{"formula": "Pt3Cu2In3", "sg": "Cmcm, no. 63", "xc": "DFT (r2SCAN)", "spin polarization P of the electric current (P < 0 for minority spin) [%]": 0.00, "minimum plasma frequency over all directions [eV]": 4.71, "largest plasma energy ħω_p along any direction [eV]": 6.12, "resistivity scaling figure of merit ρ0 × λ [10⁻¹⁶ Ω m²]": 13.7, "minimum ρλ over the transport axes [10⁻¹⁶ Ω m²]": 11.9, "resistivity–mean free path product along the least favorable axis [10⁻¹⁶ Ω m²]": 18.4}
{"formula": "Pd2Si", "sg": "Pnma, no. 62", "xc": "DFT (r2SCAN)", "spin polarization P of the electric current (P < 0 for minority spin) [%]": 0.00, "minimum plasma frequency over all directions [eV]": 3.67, "largest plasma energy ħω_p along any direction [eV]": 4.53, "resistivity scaling figure of merit ρ0 × λ [10⁻¹⁶ Ω m²]": 21.0, "minimum ρλ over the transport axes [10⁻¹⁶ Ω m²]": 17.2, "resistivity–mean free path product along the least favorable axis [10⁻¹⁶ Ω m²]": 29.7}